Computed values

r2SCAN gives HfVNb2N4 in Pmm2 a calculated density of 9.442 g/cc, an average nearest-neighbour interatomic distance of 2.160 Å, a unit-cell parameter a of 2.970 Å, a cell parameter along the b axis of 5.452 Å, a unit-cell edge length c of 5.118 Å and a mean distance d_avg of the 6 nearest atoms from the V site of 2.135 Å. PBEsol gives Au2Se3 in Fdd2, No. 43 a calculated density of 9.228 g/cc, an average nearest-neighbour interatomic distance of 2.486 Å, a unit-cell parameter a of 11.67 Å, a cell parameter along the b axis of 14.41 Å, a unit-cell edge length c of 5.401 Å and an average first-shell bond length around the Se site of 2.504 Å. In experiments on Au2Se3 (amorphous), the density is 4.65 g/cm³. PBE+D3(BJ) predicts that TaMo2ReS8 in P-6m2, No. 187 has a calculated density of 6.407 g/cc, an average nearest-neighbour interatomic distance of 2.413 Å, a unit-cell parameter a of 3.205 Å, a unit-cell edge length c of 23.77 Å and a mean distance d_avg of the 6 nearest atoms from the Ta site of 2.445 Å. PBEsol predicts that Nb2Se5 in Pmmn has a calculated density of 4.728 g/cc, an average nearest-neighbour interatomic distance of 2.392 Å, a unit-cell parameter a of 4.839 Å, a cell parameter along the b axis of 15.86 Å, a unit-cell edge length c of 5.313 Å and an average first-shell bond length around the Se site of 2.517 Å.